Calculated properties

According to r2SCAN, intermetallic BaMg$_4$Au$_2$ [P4$_2$/mnm] has a minimum Mg–Au interatomic distance of 2.84 Å and a minimum Ba–Au interatomic distance of 3.41 Å.